Formula; Symmetry; System; Theory; Result
monoclinic MgGeP₂O₈; C2/m; temperature: 300; Boltzmann equation in PET-MAD (on a structure that the potential relaxed and DFT didn't); "mean lattice thermal conductivity at 300 K by the Boltzmann equation in a learned potential 8.60 W/(m K); lattice thermal conductivity in its best direction at 300 K by the Boltzmann equation in a learned potential 11.60 W/(m K); lattice thermal conductivity in its worst direction at 300 K by the Boltzmann equation in a learned potential 3.80 W/(m K); ratio of the best direction's lattice thermal conductivity to the worst's at 300 K by the Boltzmann equation in a learned potential 3.03; mean lattice thermal conductivity with one isotope of each element at 300 K by the Boltzmann equation in a learned potential 8.70 W/(m K); mean width of the phonons, as a share of their frequency, at 300 K by the Boltzmann equation in a learned potential 1.9 %"
orthorhombic Ca₄BiSe₂Br; Cmmm; -; r2SCAN+rVV10; volume 28.7 Å³ per atom
Y3Ru4Zn2Sn5; Immm; -; r2SCAN, from the Fermi surface; mean plasma frequency 3.32 eV
hexagonal LaSeF; P6₃/mmc; -; r2SCAN+rVV10; "change of the mean refractive index with pressure 3.98 10⁻³ per GPa; largest stress-optic coefficient 6.95 per TPa; largest acousto-optic figure of merit for longitudinal sound 1.75 10⁻¹⁵ s³/kg; largest Brillouin figure n⁷p²/ρv 85.0 10⁻⁹ m² s/kg"
tetragonal CeSbN; P4/nmm; -; r2SCAN meta-GGA; "energy above competing phases -15 meV/atom; states at Fermi level 0.27 per eV per atom"
rhombohedral La₂GeI₂; R-3m; -; HSE06 hybrid DFT; calculated band gap 0.67 eV
orthorhombic AlSBr; Pca2₁; -; r2SCAN+rVV10; formation energy -1.26 eV per atom
rhombohedral K₃SbS₃; R3m; -; DD-r2SCANH with spin-orbit coupling; excess of the least direct gap over the band gap by DD-r2SCANH 0.21 eV